DFT results

formula	space group	functional	ρ [g/cm3]	mean NN distance [Å]	unit cell dimension a [Å]	b [Å]	unit cell dimension c [Å]	β (conventional cell) [deg]
BaSrPbS4	P21/m	r²SCAN	4.504	2.636	7.172	7.026	8.594	107.4